When the reaction OH* + aniline → NHPh* + H2O on non-crystalline HfO₂ with 6.7 surface OH groups per square nanometer (simulation cell cross-section 1.19 nm²) is calculated with r2SCAN+rVV10 (remark: one patch of a glass that a learned potential made), the dTS(H–O) of the bond formed in the reaction is 1.11 Å, the dTS(Hf–N) of the bond formed in the reaction is 2.28 Å, the dTS(N–H) of the bond cleaved in the reaction is 1.44 Å, the dTS(Hf–O) of the bond cleaved in the reaction is 2.40 Å, the minimum possible magnitude of the transition state's imaginary frequency is 339 cm⁻¹ and the zero-point vibrational energy (ZPVE) correction to the transition-state energy vs separated reactants is -0.07 eV.
When gaseous Cr(CO)4 is calculated with PBE0-D3(BJ), the μ is 3.90 D, the energy of the highest occupied molecular orbital is -6.76 eV, the calculated energy difference between the LUMO and the HOMO is 3.80 eV, the ZPE correction to the electronic energy is 89.7 kJ mol⁻¹, the molar entropy under standard conditions of pressure, 298 K is 392 J/(mol K) and the harmonic wavenumber of the most intense infrared absorption is 2062 cm⁻¹.
We ran r²SCAN on a Ga atom (bonded to 4 O; 2.10 Å from the defect) at an O vacancy (charge +2; the missing O was bonded to 2 In, 1 Ga and 1 Zn; nearest metals Ga at 2.1 Å, In at 2.3 Å, Zn at 2.5 Å, In at 2.7 Å and Ga at 3.6 Å) in amorphous In-Ga-Zn oxide (In:Ga:Zn = 1:3:2) (remark: such values missed their lab check; a learned potential made the glass; includes a lasting rearrangement of the glass) and found that its NQCC C_Q for Ga-71 is 20.8 MHz and its EFG asymmetry parameter η is 0.55.
When the reaction BH2* → BH* + H* (decomposition of an adsorbed fragment; the group's H moves to a surface Si atom that is three or more bonds from its site, and its B atom bonds to a surface Si atom that is two bonds from its site) at the two atoms of one dimer (Si-BH2 and Si-H) on otherwise bare Si(001)-(2×1) with one P atom immediately beneath the site (periodic surface cell, 2.36 nm²) is calculated with r2SCAN+rVV10 (remark: its electronic state is in doubt; the surface rearranged as it relaxed), the ZPE correction to the barrier is -0.09 eV.
When the reaction O-H* + (O)2AlEt* → (O)3Al* + C2H6 (later ligand exchange; following O-H* + AlEt3 → O-AlEt2* + C2H6 and then O-H* + O-AlEt2* → (O)2AlEt* + C2H6; the grafted Al is bonded to two O of the surface) on non-crystalline SiO₂ with 4.1 surface OH per nm² (periodic surface cell, 1.45 nm²) is calculated with transition-state theory on rev-vdW-DF2//r2SCAN+rVV10 (remark: r2SCAN+rVV10 missed its lab check on barriers; may be largely strain; one patch of a glass that a learned potential made), the log10[k(100 °C)/s⁻¹] is -4.8, the log10[k(200 °C)/s⁻¹] is -1.2, the log10[k(300 °C)/s⁻¹] is 1.2 and the log10[k(400 °C)/s⁻¹] is 2.9.
We ran DD-PBE0 on missing oxygen atom in a low-density amorphous InGaZnO₄ network of 5.24 g/cm³ (168-atom model no. 7) (remark: a learned potential made the glass; not checked against measurements; corrected for the glass's own relaxation; a lower path may be missing) and found that its macroscopic migration barrier, highest saddle on the easiest long-range path minus deepest-site energy, q = +2 is 1.52 eV.
We ran optB88-vdW//rev-vdW-DF2 on the reaction CH2OH* → CH2* + OH* on Si-terminated TaSi2(10-12) (remark: the same calculation in rev-vdW-DF2 missed its lab check) and found that its activation barrier relative to the adsorbed reactant is 0.75 eV.
We ran r2SCAN ΔSCF on a hafnium substitutional in diamond-cubic germanium (space group Fd-3m, #227) (at the measured lattice, charge 0, atom: Ge with 3 Ge at 2.44 Å and 1 Hf at 2.60 Å, 2.6 Å from the defect) (remark: such values missed their lab check; one k-point can split like atoms by about 0.3 eV) and found that its Ge 2p BE shift vs. pristine crystal is -0.52 eV, its initial-state Ge 2p binding-energy shift with respect to the pristine crystal is -0.49 eV and its final-state contribution to the Ge 2p core-level shift relative to the perfect crystal is -0.03 eV.
We ran r2SCAN on r2SCAN+rVV10 geometries on an N atom (in C3H8N; bonded to 2 C, and to Si of the surface) of the adsorbed product of the step Hf(NEtMe)4 → Hf(NEtMe)3* + NEtMe* on unpassivated silicon (100) in the p(2×2) tilted-dimer structure (adsorbed at a surface density of 0.85 × 10¹⁴ per cm²) (remark: the product may have lower forms) and found that its ground-state Bader charge of N is -1.56 e, its Bader charge of N with the core hole (hole charge included) is -1.35 e and its adsorbate Bader electron gain in the core-hole state (overstates charge transfer) is 0.18.
We ran transition-state theory on rev-vdW-DF2//r2SCAN+rVV10 on (1-ethyl-1,4-cyclohexadiene)(ethylbenzene)ruthenium adsorbed on a full inhibitor layer of butylphosphonic acid (bound by BuPO3H2 → PC4H10O3* + ½ H2; 5.6 per nm²), less one molecule per cell, on bare TiN(100) slab (in-plane cell area 1.78 nm², pressure of the gas 10 Pa) (remark: not checked against measurements; its electronic state is in doubt; with estimated vibrations) and found that its common logarithm of the fraction of sites occupied by the intact molecule at equilibrium at 250 °C, disregarding reactions is -11.1.
We ran HSE06 on a vacancy of O next to a vacancy of O in α-Al2O3 (space group R-3c) (in its lowest form at each charge) (remark: not checked against measurements) and found that its Ω_rel at q = 0 is -2.0 Å³, its rate of change of formation energy with (001) in-plane biaxial tensile strain at charge 0 is 65 meV/%, its lowest slope of formation energy vs. tensile strain among defect orientations, uniaxial stress along [100], charge 0 is -2 meV/% and its rate of change of the formation energy with uniaxial-stress tensile strain along [100], q = 0, highest value over orientations is 44 meV/%.
When the silicon–nitrogen complex (Si_Al–Nᵢ) in w-aluminum nitride (charge 0, atom: N with 1 N at 1.47 Å, 1 Si at 1.65 Å and 3 Al at 2.02 to 2.15 Å, part of the defect) is calculated with PBEsol ΔSCF on r2SCAN geometries (remark: such values missed their lab check), the N 1s BE shift vs. pristine crystal is 0.71 eV.
When cyclo[C(CC)CCC(CH)CHCH] adsorbed on Ru(10-15) is calculated with rev-vdW-DF2, the d_min(C–Ru), adsorbate C to surface Ru is 2.02 Å and the longest C–C bond in the adsorbed species is 1.48 Å.
We ran r2SCAN+rVV10 on SiH(NMe2)3 adsorbed on bare Co(0001) (coverage 1.19 per nm², reacted: split into SiC6H18N3 (on Co) and H (on Co), 1 Si-H bond opened) (remark: this method missed its lab check; other products may be lower) and found that its reactive adsorption energy from the gas (negative if exothermic) is -2.48 eV.
When interstitial He at the intrinsic stacking fault on (111) in Cu (space group Fm-3m) is calculated with RPBE on r2SCAN geometries (remark: not checked against measurements), the E_seg at the most favorable fault site, negative for attraction to the fault is -0.046 eV.
We ran scalar-relativistic PBE0 on the Cr–Hf pair (neutral atoms, isolated) (lowest electronic state found, classical scattering, repulsive part of the potential, vs. center-of-mass energy) (remark: not checked against measurements) and found that its elastic momentum-transfer cross section Qm at 100 eV is 3.83 Å², its elastic momentum-transfer cross section Qm at 300 eV is 2.52 Å², its elastic momentum-transfer cross section Qm at 1000 eV is 1.48 Å² and its elastic momentum-transfer cross section Qm at 3000 eV is 0.807 Å².
We ran rev-vdW-DF2 on CHOH on the (110) surface of molybdenum precovered with 2.7 CH₂CHCH₂ species per nm² (cell cross-section 1.12 nm^2) (remark: an adsorbed state may be short-lived) and found that its net Bader charge of the adsorbate is -0.82 e, its ΔΦ (after minus before adsorption) is -0.08 eV and its ω_max of the adsorbate (harmonic) is 3547 cm⁻¹.
We ran r2SCAN + transition-state theory with a kT/h prefactor on host O atom near the interface of a-Al₂O₃ on a-InGaZnO₄ (0.6 Å into the amorphous Al2O3 from interface 1, total charge +1, reaction: O-H → H on another O, sought towards the channel's middle) (remark: one path at one site in one model; not checked against measurements) and found that its log10 of the ZPE-corrected forward rate constant in s⁻¹ at 125 °C is 8.6, its log10 of the ZPE-corrected forward rate constant in s⁻¹ at 400 °C is 10.6, its common logarithm of the zero-point-corrected back-reaction rate in s⁻¹ at 125 °C is -6.2 and its common logarithm of the zero-point-corrected back-reaction rate in s⁻¹ at 400 °C is 1.8.
We ran rev-vdW-DF2 on CH₃CH₂CH₂CH on Si-terminated tetragonal WSi₂(112) and found that its d_min(C–Si), adsorbate C to surface Si is 1.91 Å and its longest C–C bond in the adsorbed species is 1.53 Å.
We ran r2SCAN-D4//PBE0-D3(BJ) on gaseous Co(acac)(C4H6) (C4H6: butadiene, acac: acetylacetonato) (remark: a ground state's spin is unsure) and found that its energy of the singlet state above the triplet state is 17.1 kJ mol⁻¹.
We ran HSE06 on r2SCAN geometries on one extra Al atom in porous carbon-doped silicon oxide (SiCOH) with two methyl groups for each three Si (midgap Fermi level) (remark: not checked against measurements; the glass is a bond-switching model) and found that its most stable charge state is 1 e.
We ran HSE06 on Cu_Ga defect in a free-standing GaS monolayer (remark: such sites, shapes and spins missed their lab check) and found that its net spin magnetic moment (q = +2) is 0.0 μB, its shortest Cu–S interatomic distance at charge +2 is 2.21 Å, its Cu Bader charge, charge state +2 is 0.46 e, its net spin magnetic moment (q = +1) is 1 μB, its shortest Cu–S interatomic distance at charge +1 is 2.17 Å and its Cu Bader charge, charge state +1 is 0.67 e.
When Al(C₂H₅) on the Al/Ir-terminated (110) surface of IrAl is calculated with rev-vdW-DF2 (remark: this method missed its lab check), the E_form (ref. Al(s), CH₄(g), H₂(g)) is -0.55 eV.
We ran PBE0-D3(BJ)/SMD//B3LYP-D4 with no outer waters on the aqueous conversion of [HfCl(OH)3(H2O)2] (distorted octahedral, singlet) to [HfCl(OH)3(H2O)3] (capped octahedral, singlet) (mass-balanced with liquid-phase water) (remark: not checked against measurements) and found that its standard Gibbs energy change (ΔG°, 25 °C) is 29.9 kJ mol⁻¹.
When an O atom (neighbours Zn at 2.05 Å (which has 4 O), In at 2.13 Å (5 O), In at 2.13 Å (5 O), In at 2.14 Å (6 O); 2.67 Å from the defect) at an O vacancy (charge 0; the missing O was bonded to 3 In and 1 Zn; nearest metals Zn at 1.9 Å, In at 2.1 Å, In at 2.2 Å, In at 2.7 Å and Zn at 3.3 Å) in a-In-Zn-O (cation ratio In:Zn = 1:1) is calculated with HSE06 ΔSCF on r2SCAN geometries (remark: not checked against measurements; a learned potential made the glass; the structure isn't a minimum in HSE06; it may ionize in a larger cell), the core-electron binding energy shift ΔCEBE of O 1s from the O mean in the defect-free film is -0.06 eV.
We ran optB88-vdW//rev-vdW-DF2 on a (1 1 1)-oriented surface of cobalt disilicide (space group Fm-3m, #225) (outer planes as cut: Si/Co/Si/Si at depths of 0.0/0.8/1.5/3.1 Å) (remark: not checked against measurements) and found that its surface formation energy is 1.51 J m⁻².
When paired Mg_Ga and O_N substituents at the 180° DW on (21-30) in wz-GaN (stepped IDB* (a kink each 2½ cells), propagating through movement of those kinks, net defect charge 0, defect coordinates (0.333, 0.667, 0) and (-0.333, 0.333, 0) referred to the cell of the nonpolar parent phase, one defect in each 87 Å² of wall) is calculated with r2SCAN+rVV10 (remark: not checked against measurements), the defect–wall interaction energy, with attraction counted as positive is 0.252 eV and the defect energy offset between the two domains, magnitude is 0.000 eV.
When a freestanding (111)-oriented ZrO₂ thin film 8 cation layers thick, cut from the ferroelectric orthorhombic Pca2_1 phase (Ps along c, 1 × (OH⁻ on the + face, H⁺ on the − face) adsorbed per cell of area 46 Å²) is calculated with r2SCAN+rVV10 (remark: not checked against measurements), the cation Bader charge averaged over cation layer 1 (layer 1 at the positive polar face) is 2.65 e, the cation Bader charge averaged over cation layer 2 (layer 1 at the positive polar face) is 2.68 e, the cation Bader charge averaged over cation layer 3 (layer 1 at the positive polar face) is 2.68 e, the cation Bader charge averaged over cation layer 4 (layer 1 at the positive polar face) is 2.68 e, the cation Bader charge averaged over cation layer 5 (layer 1 at the positive polar face) is 2.68 e and the cation Bader charge averaged over cation layer 6 (layer 1 at the positive polar face) is 2.68 e.
We ran r²SCAN on a stack of pseudomorphic GaP on Si(001) (interface 2) (remark: the same calculation in HSE06 missed its lab check) and found that its valence band offset (VBM of Si less that of GaP) is 0.69 eV.
We ran r2SCAN-D4//ωB97X-D3(BJ) on gaseous MoCl2(NCMe)2⁺ (quartet, cation of: bis(acetonitrile)dichloromolybdenum) and found that its ΔEel(quartet → doublet) is 0.33 eV.
When an orthorhombic (Pca2_1) Hf₀.₅Zr₀.₅O₂(001) ferroelectric capacitor with Mo(110) electrodes at zero bias (8 cation layers thick, ordered alloy, bcc Mo strained to match the film, abrupt single-domain model, polarization referenced to cubic fluorite, top interface with all outermost cations replaced by Y and 1/2 O removed per outermost cation, polarization pointing toward that interface) is calculated with LDA on r2SCAN+rVV10 geometries (remark: not checked against measurements), the change in conduction band offset at the top electrode relative to the stoichiometric interface is -0.48 eV.
We ran detailed balance with unit sticking on r2SCAN+rVV10//rev-vdW-DF2 on Ir(C2H4)2Cp adsorbed on Ir(111) (remark: the same calculation in rev-vdW-DF2 missed its lab check on binding energies) and found that its base-10 logarithm of the desorption rate constant in s⁻¹ at 200 °C is 4.0, its base-10 logarithm of the desorption rate constant in s⁻¹ at 300 °C is 6.5 and its base-10 logarithm of the desorption rate constant in s⁻¹ at 400 °C is 8.2.